Calculated properties

Q: What does r²SCAN give for the vacancy–carbon complex (V_Sc–C_i) in orthorhombic scandium monosilicide (No. 63) (in a hole beside the vacant site) (remark: not checked against measurements; probably only metastable against splitting into two defects)?
A: The formation energy relative to that of another arrangement of the same pair is -0.12 eV, the formation energy relative to the most stable C site in the extreme Sc-rich limit, where a native defect has zero formation energy is 6.00 eV, the formation energy relative to the most stable C site in the extreme Si-rich limit, where a native defect has zero formation energy is 1.02 eV and the formation energy relative to the most stable C site, at the midpoint of the chemical potential range is 2.81 eV.

Task: estimate the r²SCAN result for an ordered substitutional alloy with As occupying 1/16 of the Mo sites in molybdenum (No. 229) (uncharged Mo15As ordered cell, symmetry Pm-3m).
Answer: average lattice parameter a referred to the host unit cell 3.145 angstrom

Q: What does r²SCAN give for the vacancy–phosphorus complex (VSi–PSi) in 4H-silicon carbide (No. 186) (Si(h) and Si(k) sites, total magnetization 2 μ_B (q = -1) and 1 μ_B (q = -2)) (remark: such values missed their lab check)?
A: The Franck–Condon relaxation energy in charge state -1 after a vertical transition from charge state -2 is 0.29 eV, the Huang-Rhys parameter for charge state -1, from the relaxed geometry of charge state -2 is 3.9, the effective phonon frequency ħΩ for charge state -1 in the -1/-2 configuration coordinate diagram is 64 meV, the Franck–Condon relaxation energy in charge state -2 after a vertical transition from charge state -1 is 0.26 eV, the Huang-Rhys parameter for charge state -2, from the relaxed geometry of charge state -1 is 3.4 and the effective phonon frequency ħΩ for charge state -2 in the -1/-2 configuration coordinate diagram is 66 meV.

Q: What does a mean-field microkinetic model on rev-vdW-DF2 (worse than guessing on published processes) give for AB-type thermal Ru ALD on Ru(10-15) (A = Ru(EtPh)(chd), B = HCOOH) (doses: 10 Pa for 2 s then 100 Pa for 10 s, with 5 s purges, PhEt: ethylbenzene, chd: 1,3-cyclohexadiene) (remark: this model missed its lab check; every site acts as a step edge in the model; the precursor already loosens a ligand as it lands; the model has no sink for the precursor's carbon, so any that stays limits growth; by-products leave only because the model's crowding weakens their binding; unlimited, CVD-like growth from an endless supply of gas, with solid C favoured)?
A: The net growth per cycle (GPC) of Ru at 300 °C is 94 atoms/nm².

Q: What does harmonic transition-state theory on rev-vdW-DF2 give for the reaction H2O2* → 2 OH* on Ir(111) precovered with 1.9 hfac per nm² (1.61 nm² cell, hfac: hexafluoroacetylacetonate) (remark: this method missed its lab check on clean surfaces' barriers; the saddle has no imaginary mode on a rigid slab; any barrier to entering the layer is left out; the saddle is mainly another motion than the bond's breaking)?
A: The log10 of the probability of reaction per impinging gas molecule at 300 °C, provided the layer does not block it is 0.0.

Task: estimate the ωB97M-V/SMD//B3LYP-D4 result for the wet-etch reaction in which HF in water breaks the Si-Si bond of silicon modeled as a Si(SiH3)(OH)2-SiH3 cluster (associative path, 1 extra explicit water, 1 M etchant) (remark: this method missed its lab check).
Answer: ΔG_RC relative to isolated reactants (T = 25 °C) 21.5 kJ/mol, ΔG(separated reactants → TS1) for Si-F formation with 2 H transfers at 25 °C 72.0 kJ/mol, free energy of the adduct intermediate relative to the isolated reactants at 25 °C 50.0 kJ/mol, TS2 free energy referenced to the infinitely separated reactants (Si–Si bond rupture and H transfer, 25 °C) 88.6 kJ/mol and G(product complex) − G(separated reactants) at 25 °C -118.2 kJ/mol

Task: estimate the r2SCAN+rVV10 result for a neutral Se atom on P's site in H-passivated GaP(001) with a 2×2 reconstruction (one H atom per surface dimer, 1.18 nm² supercell) (remark: this method missed its lab check; includes a rearrangement of the surface).
Answer: segregation energy from the ninth atomic layer to the top atomic layer (a covered site) (negative if favourable) -0.56 eV and segregation energy from the ninth atomic layer to the top atomic layer (a threefold site next to one anion) (negative if favourable) -1.19 eV

Task: estimate the CCSD(T)//ωB97X-D3(BJ) result for gaseous SeMe(NHtBu) (name: (tert-butylamido)(methyl)selenium) (remark: not checked against measurements; the ion is at best metastable).
Answer: adiabatic IE 7.40 eV, adiabatic electron affinity (anion is a weakly bound complex of fragments) -0.06 eV and vertical electron detachment energy of the weakly bound anionic fragment complex 2.28 eV

Q: What does r2SCAN ΔSCF on r2SCAN+rVV10 geometries give for a surface O atom (bonded to Zn and Ga, and to Hf of the adsorbate; 0.5 Å below the adsorbate-free surface's top heavy atom) beside reacted Hf(NEtMe)4 (turned into C12H33HfN4 (with H from the slab, on Ga and O)) on amorphous InGaZnO4 with 6.9 OH groups/nm² (surface coverage 0.43 nm⁻²) (remark: its lab check passed, but had no case like this; one small patch, and a learned potential made the glass; the surface is metastable, as it has a lower form; other products may be lower)?
A: The O 1s core-level binding energy (CLBE, from the surface's pre-adsorption vacuum level, aligned to one measured peak) is 534.40 eV, the XPS chemical shift of O 1s from the substrate component is -0.15 eV, the initial-state contribution to the substrate-referenced oxygen 1s binding-energy shift is -0.44 eV and the relaxation contribution to the O 1s chemical shift with respect to the substrate peak is 0.29 eV.

Q: What does r2SCAN+rVV10 give for the reaction Mg-O + NH3 → Mg-NH2 + H-O of one molecule with one Mg-O bond in glassy MgSiO3 (at one 1.88 Å bond picked for a low product, with the attacked Mg bonded to 4 O, and the leaving O to 1 Si and 2 Mg at angles of 118° and 119° to the bond, at the transition state) (remark: a learned potential made the glass; other bonds change too; the attacked bond doesn't fully break)?
A: The net Bader charge of the magnesium atom under attack is 1.70 e, the Bader charge of the leaving oxygen is -1.50 e, the AIM charge on the nitrogen atom from the reactant molecule is -1.50 e and the Bader charge of the transferred hydrogen is 0.54 e.

Q: What does a mean-field microkinetic model on r2SCAN+rVV10//rev-vdW-DF2 (worse than guessing on published processes) give for thermal ALD of HfN on Hf/N-terminated HfN(100) from Hf(N(CH3)2)4, then NH3, then H2 (doses: 10 Pa for 2 s then 100 Pa for 10 s then 100 Pa for 10 s, with 5 s purges) (remark: this model missed its lab check; the model lacks some of a nitride's states, so a lack of growth may be false; growth from the precursor alone may be false; the model has no sink for the precursor's carbon, so any that stays limits growth; no growth of HfN; that may be false, as this functional puts deposition too far uphill)?
A: The net growth per cycle (GPC) of Hf at 100 °C is 0.00 atoms/nm², the net growth per cycle (GPC) of N at 100 °C is 0.00 atoms/nm², the net growth per cycle (GPC) of Hf at 200 °C is 0.013 atoms/nm² and the net growth per cycle (GPC) of N at 200 °C is 0.017 atoms/nm².

Task: estimate the r2SCAN+rVV10 result for a (111) superlattice of perovskite CaTiO3 and CaHfO3 (2 and 2 cation planes in turn, stress-free, space group Pc) (remark: not checked against measurements).
Answer: effective coordination number of Ti 6, maximum displacement d_max of Ti from its ideal site 0.03 angstrom, average Hf bond length 2.064 angstrom, d_min of Hf bonds 2.044 angstrom, effective coordination number of Hf 6 and maximum displacement d_max of Hf from its ideal site 0.03 angstrom